Computed values

Cu₂MoO₄ (Fddd)
functional: r2SCAN+U
total magnetic moment per atom: 0.0 μB/atom

ZnSiF₆ (R-3)
functional: r2SCAN+rVV10
theoretical density: 4.05 g/cm³
energy above the convex hull of competing phases: -45 meV/atom
atomization energy per atom: 4.60 eV per atom

ScAl₃N₄(010) surface (Cm)
functional: r2SCAN
ionization energy: 5.0 eV

Ag₂BiSbSe₄ (I-4m2)
functional: HSE06 with spin-orbit coupling
theoretical band gap: 0.0 eV

Bi₂Sn₂S₅ (P-3m1)
functional: HSE06
theoretical band gap: 0.7 eV

CaRh4P3 (P4/mmm)
functional: r2SCAN
cell volume per atom: 15 Å3/atom

MgIrIn4 (I4/mcm)
functional: r2SCAN
K0: 78 GPa

Sr₂Cu₂HfSe₅ (C2/m)
functional: HSE06
theoretical direct band gap: 1.01 eV
theoretical band gap including spin-orbit coupling: 0.67 eV

PtS (P42/m)
functional: G0W0 with spin-orbit coupling
theoretical band gap: 0.8 eV
measured: PtS (P42/mmc): optical gap 0.8 eV (298 K)

tetragonal BaNi2As2 (I4/mmm), (001) surface, slab: large
functional: the study of adsorption in BEEF-vdW (on RPBE's structures)
Bayesian error estimate σ for the adsorption energy of sulfur (BEEF-vdW): 0.14 eV

UCo₄B (P6/mmm)
functional: r2SCAN
total magnetic moment per atom: 0.2 μB/atom

GaZr₄Se₈ (R-3m)
functional: r2SCAN
shear modulus G: 22 GPa
Young's modulus: 51 GPa

Ti₃Co₄Cu (R-3m)
functional: r2SCAN
theoretical density: 7.35 g/cm³
energy above the convex hull of competing phases: 29 meV/atom
atomization energy per atom: 4.88 eV per atom
density of states at the Fermi energy: 0.43 per eV per atom

Hf11N12 (P-1)
functional: HSE06
theoretical band gap: 0.0 eV

K₂TeSe₃ (P2₁/c)
functional: r2SCAN+rVV10
K0: 13 GPa

TaW (Cmmm), (010) surface
functional: BEEF-vdW, on RPBE's structures
adsorption energy ΔE_O calculated with the BEEF-vdW functional: -2.16 eV
adsorption energy ΔE_N calculated with the BEEF-vdW functional: -2.02 eV
BEEF-vdW adsorption energy of N relative to that of O: 0.14 eV

Cs6Mn3Cl14 (P3)
functional: r2SCAN+U+rVV10
shear modulus G: 3 GPa
Young's modulus: 9 GPa

PtB26N27 (P1)
functional: r2SCAN+rVV10
heat of formation: -1.2 eV per atom

CaMg3Cr8F48 (P-1)
functional: r2SCAN+U+rVV10
theoretical density: 3.29 g/cm³
energy above the convex hull of competing phases: 2 meV/atom

Y₂Cu₃(010) surface (Cmcm)
functional: r2SCAN
r2SCAN-calculated energy of nondissociative adsorption of CH₄: -0.11 eV

Au₂(SeO₃)₂(SeO₄) (Cmc2₁), phosphorus-on-selenium substitution
functional: the study of a defect in DD-RSH-CAM (in r2SCAN+rVV10's lattice)
donor ionisation energy EC − ED calculated with DD-RSH-CAM: 2.71 eV
EA − E_VBM of the defect (DD-RSH-CAM): 3.05 eV
depth of the deepest CTL from the closest band edge (DD-RSH-CAM functional): 1.27 eV

NaLaCuTe₄ (P4/nmm)
functional: r2SCAN+rVV10
heat of formation: -1.0 eV per atom

Ni₅GaAl₂(221) surface (Cmmm), non-spin-polarized
functional: r2SCAN
E_vac − EF: 4.9 eV

cubic Lu₂O₃
functional: r2SCAN+rVV10
total magnetic moment per atom: 0.0 μB/atom

Be(0001) surface (P6₃/mmc)
functional: r2SCAN
E_vac − EF: 5.4 eV
measured: work function 5.1 eV (single crystal, (0001) face, photoelectric)

Ru₂VIn (P4/mmm)
functional: r2SCAN
theoretical density: 10.27 g/cm³
energy above the convex hull of competing phases: -3 meV/atom
atomization energy per atom: 5.19 eV per atom
density of states at the Fermi energy: 0.46 per eV per atom

Na3MoCl6 (P-31c), (20-21) surface
functional: r2SCAN+rVV10
γ_surf: 0.3 J m-2

Y₃WO₇ (C222₁)
functional: r2SCAN
K0: 156 GPa

orthorhombic YNiO₃
functional: r2SCAN
total magnetic moment per atom: 0.2 μB/atom

MgTi (P4/nmm)
functional: r2SCAN
cell volume per atom: 20 Å3/atom

Sc₂Ni₂Si (Immm)
functional: r2SCAN
heat of formation: -0.7 eV per atom

Mg₃HgS₄ (P-43m)
functional: PBE0
theoretical band gap: 3.7 eV